| formula | case | theory | remark | result |
|---|---|---|---|---|
| amorphous In-Zn oxide (In:Zn = 2:1) | O atom (bonded to 2 In and 2 Zn at 2.00 to 2.19 Å), defect-free, quenched sample 4 | DFT-r2SCAN | such values missed their lab check; a learned potential made the glass; the sign means little, as η is near 1 | quadrupole coupling C_Q of ¹⁷O -2.39 MHz; field-gradient asymmetry η 0.92 |
| amorphous oxide with a metal composition of In:Ga:Zn = 1:4:1 | O atom (bonded to 2 Ga; to 2 Ga and 1 Zn without the defect; 1.56 Å from the defect) at interstitial H (charge +1; as a hydroxyl; nearest metals Ga at 2.3 Å, Ga at 2.4 Å, Zn at 2.5 Å, Zn at 2.6 Å and Ga at 3.1 Å) | LAK on r2SCAN geometries | such values missed their lab check; a learned potential made the glass | quadrupole coupling C_Q of ¹⁷O -4.14 MHz |
| indium gallium oxide (amorphous, 1 In per 2 Ga) | O atom (bonded to 3 Ga at 1.87 to 2.04 Å), defect-free, melt-quenched sample 4 | HSE06 on r2SCAN geometries | such values missed their lab check; a learned potential made the glass | quadrupole coupling C_Q of ¹⁷O 6.23 MHz |
| gallium zinc oxide (amorphous, 2 Ga per 1 Zn) | O atom (bonded to 1 Ga and 2 Zn; 3.88 Å from the defect) at an O vacancy holding one H (charge -1; as H on metal; the missing O was bonded to 2 Ga and 1 Zn; nearest metals Ga at 1.8 Å, Ga at 1.9 Å, Ga at 3.1 Å, Ga at 3.1 Å and Zn at 3.3 Å) | HSE06 on r2SCAN geometries | such values missed their lab check; a learned potential made the glass; metals trap two of the electrons | quadrupole coupling C_Q of ¹⁷O 4.45 MHz |
| amorphous In-Ga oxide (In:Ga = 3:1) | O atom (bonded to 3 In and 1 Ga; 3.71 Å from the defect) (the lower in coupling of 2 such) at interstitial H (charge -1; as a hydroxyl; nearest metals Ga at 2.3 Å, In at 2.6 Å, In at 2.8 Å, Ga at 3.0 Å and In at 3.3 Å) | LAK on r2SCAN geometries | such values missed their lab check; a learned potential made the glass; the structure isn't a minimum in HSE06; it may ionize in a larger cell; metals trap two of the electrons, and in HSE06 such forms are almost never as stable as charge +1; includes a lasting rearrangement of the glass | quadrupole coupling C_Q of ¹⁷O -1.41 MHz |
| amorphous oxide with a metal composition of In:Ga:Zn = 3:2:1 | O atom (bonded to 2 In and 2 Ga; 3.63 Å from the defect) at interstitial H (charge -1; as a hydroxyl; nearest metals Ga at 2.4 Å, Ga at 2.5 Å, Zn at 2.5 Å, In at 2.7 Å and In at 2.7 Å) | LAK on r2SCAN geometries | such values missed their lab check; a learned potential made the glass; it may ionize in a larger cell; metals trap two of the electrons, and in HSE06 such forms are almost never as stable as charge +1 | quadrupole coupling C_Q of ¹⁷O -2.15 MHz |
| amorphous In-Zn oxide (In:Zn = 1:3) | O atom (bonded to 1 In and 3 Zn; 3.78 Å from the defect) at an O vacancy holding two H (charge +2; as one H on metal and a hydroxyl; the missing O was bonded to 3 In and 1 Zn; nearest metals Zn at 1.7 Å, In at 2.0 Å, In at 2.6 Å, In at 3.0 Å and In at 3.6 Å) | LAK on r2SCAN geometries | such values missed their lab check; a learned potential made the glass | quadrupole coupling C_Q of ¹⁷O 1.76 MHz |
| amorphous oxide with a metal composition of In:Ga:Zn = 2:1:1 | O atom (bonded to 1 Ga and 3 Zn; 2.47 Å from the defect) at an O vacancy holding one H (charge -1; as H on metal; the missing O was bonded to 1 Ga and 2 Zn; nearest metals Zn at 1.6 Å, Ga at 1.6 Å, Zn at 2.6 Å, Zn at 2.7 Å and Zn at 3.4 Å) | DFT-r2SCAN | such values missed their lab check; a learned potential made the glass; it may ionize in a larger cell; metals trap two of the electrons, and in HSE06 such forms are almost never as stable as charge +1 | quadrupole coupling C_Q of ¹⁷O 4.04 MHz; field-gradient asymmetry η 0.76 |
| amorphous Ga2O3 | O atom (bonded to 3 Ga; 2.65 Å from the defect) at an O vacancy holding one H (charge -1; as H on metal; the missing O was bonded to 3 Ga; nearest metals Ga at 2.0 Å, Ga at 2.0 Å, Ga at 2.6 Å, Ga at 2.7 Å and Ga at 3.0 Å) | HSE06 on r2SCAN geometries | such values missed their lab check; a learned potential made the glass; metals trap two of the electrons | quadrupole coupling C_Q of ¹⁷O 4.64 MHz |
| gallium zinc oxide (amorphous, 5 Ga per 1 Zn) | O atom (bonded to 3 Ga; 2.27 Å from the defect) at an O vacancy (charge 0; the missing O was bonded to 3 Ga; nearest metals Ga at 1.5 Å, Ga at 1.5 Å, Ga at 2.4 Å, Ga at 2.9 Å and Ga at 3.3 Å) | LAK on r2SCAN geometries | such values missed their lab check; a learned potential made the glass | quadrupole coupling C_Q of ¹⁷O 4.10 MHz |
| amorphous oxide with a metal composition of In:Ga:Zn = 2:3:1 | O atom (bonded to 1 In, 2 Ga and 1 Zn; 3.80 Å from the defect) at interstitial H (charge -1; as a hydroxyl; nearest metals Zn at 2.3 Å, Zn at 2.4 Å, In at 2.6 Å, Ga at 2.6 Å and Ga at 2.7 Å) | HSE06 on r2SCAN geometries | such values missed their lab check; a learned potential made the glass; metals trap two of the electrons, and in HSE06 such forms are almost never as stable as charge +1; includes a lasting rearrangement of the glass | quadrupole coupling C_Q of ¹⁷O -1.95 MHz |
| indium zinc oxide (amorphous, 1 In per 5 Zn) | O atom (bonded to 2 In and 1 Zn; to 2 In and 2 Zn without the defect; 2.77 Å from the defect) at an O vacancy holding one H (charge +1; as H on metal; the missing O was bonded to 2 In and 1 Zn; nearest metals Zn at 2.0 Å, In at 2.1 Å, In at 2.5 Å, Zn at 2.8 Å and Zn at 3.2 Å) | HSE06 on r2SCAN geometries | such values missed their lab check; a learned potential made the glass | quadrupole coupling C_Q of ¹⁷O -2.48 MHz |
| amorphous In-Ga-Zn oxide (In:Ga:Zn = 1:3:2) | O atom (bonded to 1 In, 1 Ga and 1 Zn; to 2 In and 1 Ga without the defect; 3.60 Å from the defect) at an O vacancy (charge 0; the missing O was bonded to 2 In, 1 Ga and 1 Zn; nearest metals In at 1.8 Å, Zn at 1.9 Å, In at 2.3 Å, Zn at 3.2 Å and Ga at 3.2 Å) | DFT-r2SCAN | such values missed their lab check; a learned potential made the glass; includes a lasting rearrangement of the glass | quadrupole coupling C_Q of ¹⁷O 3.69 MHz; field-gradient asymmetry η 0.65 |
| amorphous In-Zn oxide (In:Zn = 1:2) | O atom (bonded to 4 Zn; 2.85 Å from the defect) at an O vacancy holding one H (charge +1; as H on metal; the missing O was bonded to 3 In and 2 Zn; nearest metals Zn at 1.9 Å, In at 2.1 Å, In at 2.5 Å, In at 2.7 Å and Zn at 2.7 Å) | LAK on r2SCAN geometries | such values missed their lab check; a learned potential made the glass | quadrupole coupling C_Q of ¹⁷O 1.59 MHz |
| indium gallium oxide (amorphous, 1 In per 1 Ga) | O atom (bonded to 1 In and 2 Ga; 3.98 Å from the defect) at interstitial H (charge +1; as a hydroxyl; nearest metals In at 2.5 Å, Ga at 2.5 Å, Ga at 2.7 Å, Ga at 3.1 Å and Ga at 3.1 Å) | DFT-r2SCAN | such values missed their lab check; a learned potential made the glass; includes a lasting rearrangement of the glass | quadrupole coupling C_Q of ¹⁷O -5.82 MHz; field-gradient asymmetry η 0.66 |
| amorphous oxide with a metal composition of In:Ga:Zn = 3:1:1 | O atom (bonded to 3 In; 3.64 Å from the defect) at an O vacancy (charge +2; the missing O was bonded to 2 In and 2 Zn; nearest metals Zn at 2.2 Å, In at 2.5 Å, Zn at 2.6 Å, In at 2.7 Å and Zn at 3.6 Å) | DFT-r2SCAN | such values missed their lab check; a learned potential made the glass | quadrupole coupling C_Q of ¹⁷O 6.08 MHz; field-gradient asymmetry η 0.15 |